First-principles data

| crystal | symmetry | case | functional | remark | result |
|---|---|---|---|---|---|
| wurtzite gallium nitride | - | defect pair of N-site As and Ga-site Cd, in its lowest form at each charge | HSE06 | the pair may not be bound; not checked against measurements | ΔEf (q = -1, EF = E_VBM) at a hydrostatic volume change ΔV/V0 = -1.5% 475 meV; ΔEf (q = -1, EF = E_VBM) at a hydrostatic volume change ΔV/V0 = +1.5% -464 meV; formation energy at -2% (001) biaxial strain relative to the unstrained crystal, charge state -1, Fermi level at the valence band maximum 985 meV; formation energy at +2% (001) biaxial strain relative to the unstrained crystal, charge state -1, Fermi level at the valence band maximum -1112 meV; formation enthalpy change of the defect in charge state -1 with uniaxial loading along [100] to -1% strain, preferred orientation, Fermi energy at the valence-band edge 127 meV; formation enthalpy change of the defect in charge state -1 with uniaxial loading along [100] to +1% strain, preferred orientation, Fermi energy at the valence-band edge -205 meV |
| diamond-cubic germanium | - | defect pair of substitutional S and substitutional S, in its lowest form at each charge | HSE06 | - | ΔEf (q = +2, EF = E_VBM) at a hydrostatic volume change ΔV/V0 = -1.5% 30 meV; ΔEf (q = +2, EF = E_VBM) at a hydrostatic volume change ΔV/V0 = +1.5% -32 meV; E_f(ε) − E_f(0) for charge state q = +2 with EF at the VBM, biaxial strain ε = -2% in the (001) plane, most favorable orientation 224 meV; E_f(ε) − E_f(0) for charge state q = +2 with EF at the VBM, biaxial strain ε = +2% in the (001) plane, most favorable orientation 275 meV; formation enthalpy change of the defect in charge state +2 with uniaxial loading along [110] to -1% strain, preferred orientation, Fermi energy at the valence-band edge 85 meV; formation enthalpy change of the defect in charge state +2 with uniaxial loading along [110] to +1% strain, preferred orientation, Fermi energy at the valence-band edge 9 meV |
| α-quartz silica | P3_221, #154 | defect pair of Si-site C and Si-site Ge, in its lowest form at each charge | HSE06 | the supercell may bias an open shell's anisotropy; not checked against measurements | ΔEf (q = +1, EF = E_VBM) at a hydrostatic volume change ΔV/V0 = -1.5% -47 meV; ΔEf (q = +1, EF = E_VBM) at a hydrostatic volume change ΔV/V0 = +1.5% 53 meV; formation energy at -2% (001) biaxial strain relative to the unstrained crystal, charge state +1, Fermi level at the valence band maximum -132 meV; formation energy at +2% (001) biaxial strain relative to the unstrained crystal, charge state +1, Fermi level at the valence band maximum 150 meV; formation enthalpy change of the defect in charge state +1 with uniaxial loading along [100] to -1% strain, preferred orientation, Fermi energy at the valence-band edge -75 meV; formation enthalpy change of the defect in charge state +1 with uniaxial loading along [100] to +1% strain, preferred orientation, Fermi energy at the valence-band edge 20 meV |
| Si2N2O | Cmc21 | B on Si's site next to F on O's site, in its lowest form at each charge | HSE06 | not checked against measurements | formation energy relative to the unstrained crystal at -1.5% hydrostatic volume strain, defect charge 0 -36 meV; formation energy relative to the unstrained crystal at +1.5% hydrostatic volume strain, defect charge 0 36 meV; ΔE_form (-2% biaxial strain, (001) plane, q = 0) 44 meV; ΔE_form (+2% biaxial strain, (001) plane, q = 0) -94 meV; ΔE^f (q = 0, σ ∥ [100], ε = -1%) 59 meV; ΔE^f (q = 0, σ ∥ [100], ε = +1%) -70 meV |
| zinc-blende ZnSe | F-43m, #216 | Zn vacancy defect, in its lowest form at each charge | HSE06 | not checked against measurements | formation energy relative to the unstrained crystal at -1.5% hydrostatic volume strain, defect charge 0 0 meV; formation energy relative to the unstrained crystal at +1.5% hydrostatic volume strain, defect charge 0 -16 meV; strain-induced change in formation energy of the defect in charge state 0, most favourable orientation, (001) biaxial strain of -2% -156 meV; strain-induced change in formation energy of the defect in charge state 0, most favourable orientation, (001) biaxial strain of +2% -99 meV; formation enthalpy change of the defect in charge state 0 with uniaxial loading along [110] to -1% strain, preferred orientation -60 meV; formation enthalpy change of the defect in charge state 0 with uniaxial loading along [110] to +1% strain, preferred orientation -23 meV |
| m-hafnium oxide | - | defect pair of O-site N and Hf-site Nb, in its lowest form at each charge | HSE06 | not checked against measurements | formation energy relative to the unstrained crystal at -1.5% hydrostatic volume strain, defect charge 0 -46 meV; formation energy relative to the unstrained crystal at +1.5% hydrostatic volume strain, defect charge 0 48 meV; ΔE_form (-2% biaxial strain, (001) plane, q = 0) -132 meV; ΔE_form (+2% biaxial strain, (001) plane, q = 0) 120 meV; ΔE^f (q = 0, σ ∥ [100], ε = -1%) -17 meV; ΔE^f (q = 0, σ ∥ [100], ε = +1%) 20 meV |
| CaF2 | Fm-3m | interstitial F next to interstitial F, in its lowest form at each charge | HSE06 | the supercell may bias an open shell's anisotropy; not checked against measurements | formation energy relative to the unstrained crystal at -1.5% hydrostatic volume strain, defect charge 0 134 meV; formation energy relative to the unstrained crystal at +1.5% hydrostatic volume strain, defect charge 0 -131 meV; strain-induced change in formation energy of the defect in charge state 0, most favourable orientation, (001) biaxial strain of -2% 209 meV; strain-induced change in formation energy of the defect in charge state 0, most favourable orientation, (001) biaxial strain of +2% -288 meV; formation enthalpy change of the defect in charge state 0 with uniaxial loading along [110] to -1% strain, preferred orientation 15 meV; formation enthalpy change of the defect in charge state 0 with uniaxial loading along [110] to +1% strain, preferred orientation -56 meV |
| diamond cubic silicon | - | defect pair of substitutional Sb and substitutional Zn, in its lowest form at each charge | HSE06 | - | formation energy relative to the unstrained crystal at -1.5% hydrostatic volume strain, defect charge 0 128 meV; formation energy relative to the unstrained crystal at +1.5% hydrostatic volume strain, defect charge 0 -127 meV; strain-induced change in formation energy of the defect in charge state 0, most favourable orientation, (001) biaxial strain of -2% 125 meV; strain-induced change in formation energy of the defect in charge state 0, most favourable orientation, (001) biaxial strain of +2% -283 meV; formation enthalpy change of the defect in charge state 0 with uniaxial loading along [110] to -1% strain, preferred orientation -2 meV; formation enthalpy change of the defect in charge state 0 with uniaxial loading along [110] to +1% strain, preferred orientation -83 meV |
| monoclinic zirconia | - | defect pair of O-site N and Zr-site Nb, in its lowest form at each charge | HSE06 | not checked against measurements | formation energy relative to the unstrained crystal at -1.5% hydrostatic volume strain, defect charge 0 -52 meV; formation energy relative to the unstrained crystal at +1.5% hydrostatic volume strain, defect charge 0 55 meV; ΔE_form (-2% biaxial strain, (001) plane, q = 0) -138 meV; ΔE_form (+2% biaxial strain, (001) plane, q = 0) 132 meV; ΔE^f (q = 0, σ ∥ [100], ε = -1%) -18 meV; ΔE^f (q = 0, σ ∥ [100], ε = +1%) 21 meV |
| wurtzite zinc oxide | P6_3mc, #186 | defect pair of Zn-site Ag and O-site N, in its lowest form at each charge | HSE06 | not checked against measurements | ΔEf (q = +2, EF = E_VBM) at a hydrostatic volume change ΔV/V0 = -1.5% 334 meV; ΔEf (q = +2, EF = E_VBM) at a hydrostatic volume change ΔV/V0 = +1.5% -342 meV; formation energy at -2% (001) biaxial strain relative to the unstrained crystal, charge state +2, Fermi level at the valence band maximum 558 meV; formation energy at +2% (001) biaxial strain relative to the unstrained crystal, charge state +2, Fermi level at the valence band maximum -686 meV; formation enthalpy change of the defect in charge state +2 with uniaxial loading along [100] to -1% strain, preferred orientation, Fermi energy at the valence-band edge 107 meV; formation enthalpy change of the defect in charge state +2 with uniaxial loading along [100] to +1% strain, preferred orientation, Fermi energy at the valence-band edge -66 meV |
| zinc-blende gallium arsenide | - | Ga-site Sb, in its lowest form at each charge | HSE06 | - | ΔEf (q = +2, EF = E_VBM) at a hydrostatic volume change ΔV/V0 = -1.5% 108 meV; ΔEf (q = +2, EF = E_VBM) at a hydrostatic volume change ΔV/V0 = +1.5% -104 meV; formation energy at -2% (001) biaxial strain relative to the unstrained crystal, charge state +2, Fermi level at the valence band maximum 327 meV; formation energy at +2% (001) biaxial strain relative to the unstrained crystal, charge state +2, Fermi level at the valence band maximum 114 meV; formation energy relative to the unstrained crystal at -1% strain under [110] uniaxial stress, charge +2, Fermi energy at the valence band edge 158 meV; formation energy relative to the unstrained crystal at +1% strain under [110] uniaxial stress, charge +2, Fermi energy at the valence band edge 28 meV |
| wurtzite aluminum nitride | - | defect pair of Al-site Ca and N-site S, in its lowest form at each charge | HSE06 | not checked against measurements | ΔEf (q = +1, EF = E_VBM) at a hydrostatic volume change ΔV/V0 = -1.5% 474 meV; ΔEf (q = +1, EF = E_VBM) at a hydrostatic volume change ΔV/V0 = +1.5% -463 meV; formation energy at -2% (001) biaxial strain relative to the unstrained crystal, charge state +1, Fermi level at the valence band maximum 906 meV; formation energy at +2% (001) biaxial strain relative to the unstrained crystal, charge state +1, Fermi level at the valence band maximum -888 meV; formation enthalpy change of the defect in charge state +1 with uniaxial loading along [100] to -1% strain, preferred orientation, Fermi energy at the valence-band edge 145 meV; formation enthalpy change of the defect in charge state +1 with uniaxial loading along [100] to +1% strain, preferred orientation, Fermi energy at the valence-band edge -165 meV |
| cubic boron nitride | - | defect pair of B-site Be and a N vacancy defect, in its lowest form at each charge | HSE06 | not checked against measurements | ΔEf (q = +2, EF = E_VBM) at a hydrostatic volume change ΔV/V0 = -1.5% 230 meV; ΔEf (q = +2, EF = E_VBM) at a hydrostatic volume change ΔV/V0 = +1.5% -235 meV; E_f(ε) − E_f(0) for charge state q = +2 with EF at the VBM, biaxial strain ε = -2% in the (001) plane, most favorable orientation 613 meV; E_f(ε) − E_f(0) for charge state q = +2 with EF at the VBM, biaxial strain ε = +2% in the (001) plane, most favorable orientation -190 meV; formation enthalpy change of the defect in charge state +2 with uniaxial loading along [110] to -1% strain, preferred orientation, Fermi energy at the valence-band edge 182 meV; formation enthalpy change of the defect in charge state +2 with uniaxial loading along [110] to +1% strain, preferred orientation, Fermi energy at the valence-band edge -75 meV |
| 4H-silicon carbide | - | defect pair of Si-site P and C-site S, in its lowest form at each charge | HSE06 | the pair may not be bound; not checked against measurements | ΔEf (q = +3, EF = E_VBM) at a hydrostatic volume change ΔV/V0 = -1.5% 168 meV; ΔEf (q = +3, EF = E_VBM) at a hydrostatic volume change ΔV/V0 = +1.5% -165 meV; formation energy at -2% (001) biaxial strain relative to the unstrained crystal, charge state +3, Fermi level at the valence band maximum 672 meV; formation energy at +2% (001) biaxial strain relative to the unstrained crystal, charge state +3, Fermi level at the valence band maximum -142 meV; formation enthalpy change of the defect in charge state +3 with uniaxial loading along [100] to -1% strain, preferred orientation, Fermi energy at the valence-band edge 277 meV; formation enthalpy change of the defect in charge state +3 with uniaxial loading along [100] to +1% strain, preferred orientation, Fermi energy at the valence-band edge 19 meV |
| β-gallium oxide | - | defect pair of Ga-site Zn and Ga-site Zr, in its lowest form at each charge | HSE06 | the supercell may bias an open shell's anisotropy; not checked against measurements | ΔEf (q = +1, EF = E_VBM) at a hydrostatic volume change ΔV/V0 = -1.5% 208 meV; ΔEf (q = +1, EF = E_VBM) at a hydrostatic volume change ΔV/V0 = +1.5% -206 meV; formation energy at -2% (001) biaxial strain relative to the unstrained crystal, charge state +1, Fermi level at the valence band maximum 466 meV; formation energy at +2% (001) biaxial strain relative to the unstrained crystal, charge state +1, Fermi level at the valence band maximum -411 meV; formation energy relative to the unstrained crystal at -1% strain under [100] uniaxial stress, charge +1, Fermi energy at the valence band edge 76 meV; formation energy relative to the unstrained crystal at +1% strain under [100] uniaxial stress, charge +1, Fermi energy at the valence band edge -75 meV |
| zircon-type ZrSiO4 | - | defect pair of Zr-site Y and a H interstitial defect, in its lowest form at each charge | HSE06 | the pair may not be bound; not checked against measurements | ΔEf (q = -2, EF = E_VBM) at a hydrostatic volume change ΔV/V0 = -1.5% 246 meV; ΔEf (q = -2, EF = E_VBM) at a hydrostatic volume change ΔV/V0 = +1.5% -250 meV; formation energy at -2% (001) biaxial strain relative to the unstrained crystal, charge state -2, Fermi level at the valence band maximum 295 meV; formation energy at +2% (001) biaxial strain relative to the unstrained crystal, charge state -2, Fermi level at the valence band maximum -292 meV; formation enthalpy change of the defect in charge state -2 with uniaxial loading along [100] to -1% strain, preferred orientation, Fermi energy at the valence-band edge 41 meV; formation enthalpy change of the defect in charge state -2 with uniaxial loading along [100] to +1% strain, preferred orientation, Fermi energy at the valence-band edge -95 meV |